Simulation summary

monoclinic Cs4NF (C2/m, No. 12) | DFT-PBE | formation energy per atom: -0.55 eV/atom
Ru, film, in (0001) orientation,, about 9 Å thick, with platinum in place of the outermost ruthenium | DFT-PBE | calculated band gap: 0.00 eV